* Ir(acac)(CO)₂* → Ir(CH₃C(O)CC(CH₃)O)(CO)₂* + H* on Ir(211) with 6.6 preadsorbed CH₃ per nm², 1.82 nm² cell, acac: acetylacetonate: harmonic transition-state theory on rev-vdW-DF2 (remark: this method missed its lab check on clean surfaces' barriers; may be too fast, as any rise to the separated fragments isn't counted) log10 γ (reaction probability per gas-phase collision with the surface, no blocking by the layer, 300 °C) 0.0